First-principles data

tetragonal Nb2Ni (I4/mcm), zirconium incorporated on the niobium sublattice, substituted fraction x = 1/16; GGA-PBEsol; electronic density of states near the Fermi level (within about 0.4 eV): 1.058 states/eV per atom
tetragonal Sc4HfRu(110) surface (P4/mmm), 6.8 Å thick film; PET-OMAD-S (machine-learned potential); surface energy per unit area: 1.37 J/m^2
monoclinic MgHgZn2Se4 (Cm); GGA-PBEsol; m_e*: 0.08 m_e
monoclinic FePS (P2_1/c); optB86b-vdW; calculated widest gap in the density of states around E_F: 0.534 eV; calculated HOMO-LUMO gap: 0.534 eV; vs experimental value: band gap 0.25 eV (arsenopyrite type, ceramic, thermal gap, from data above 500 K, resistivity versus temperature)